bare amorphous InGaZnO4, surface Ga atom (bonded to 4 O, and to I of the adsorbate; 1.8 Å below the adsorbate-free surface's top heavy atom) beside intact adsorbed SiH2I2, coverage 0.86 per nm² by PBEsol ΔSCF on r2SCAN+rVV10 geometries (remark: its lab check passed, but had no case like this; one small patch, and a learned potential made the glass; at best metastable, as a reacted form is lower) => Ga 2p3/2 CLS relative to the substrate component -0.13 eV